Simulation summary

AgAuTlBiCl6 (space group R3) by DFT-PBEsol → formation enthalpy -0.68 eV atom⁻¹
Ge3Si7 (space group R3m) by MACE-MPA-0 (machine-learned potential) → formation enthalpy 0.01 eV atom⁻¹
Y2NiAuC (space group P4/mmm) by optB86b-vdW → formation enthalpy -0.63 eV atom⁻¹
intermetallic Zr4Nb4Al3Ga (space group Amm2) by PET-OMAD-S (machine-learned potential) → formation enthalpy -0.32 eV atom⁻¹
BaSr3H4P4 (space group Imm2) by DFT (LDA) → formation enthalpy -0.75 eV atom⁻¹
TiTaWGa (space group F-43m) by DFT-PBEsol → formation enthalpy -0.16 eV atom⁻¹
zinc mercury selenide ZnHg3Se4 (space group Cm) by DFT (r2SCAN) → formation enthalpy -0.38 eV atom⁻¹
niobium titanium indium boride NbTi2InB (space group P4/mmm) by PET-OMat-S (machine-learned potential) → formation enthalpy -0.31 eV atom⁻¹
ZnSiAs2 (space group R3m) by hybrid DFT (HSE06) (remark: doubtful: it includes the strain energy of another functional's geometry) → formation enthalpy -0.16 eV atom⁻¹; vs lab value: ZnSiAs2 (I-42d): formation enthalpy = -0.241 eV/atom
Hg2Zn3S3Se2 (space group R3m) by vdW-DF3-opt2 (remark: doubtful: it includes the strain energy of another functional's geometry) → formation enthalpy -0.51 eV atom⁻¹
intermetallic Zr2In (space group I4/mmm) by DFT-PBEsol → formation enthalpy -0.26 eV atom⁻¹
TiSiC2 (space group P3m1) by PET-OMat-S (machine-learned potential) → formation enthalpy -0.11 eV atom⁻¹
tin niobium telluride Sn2NbTe6 (space group C2/m) by optPBE-vdW → formation enthalpy -0.19 eV atom⁻¹
ruthenium nickel aluminum germanide Ru2Ni4AlGe5 (space group I4/mmm) by DFT (LDA) (remark: doubtful: it includes the strain energy of another functional's geometry) → formation enthalpy -0.25 eV atom⁻¹
SrCoIn2 (space group Cmcm) by r2SCAN+rVV10 → formation enthalpy -0.15 eV atom⁻¹
Ta3Fe3Ni3Al2Ga (space group Imm2) by hybrid DFT (HSE06) (remark: doubtful: it includes the strain energy of another functional's geometry) → formation enthalpy -0.30 eV atom⁻¹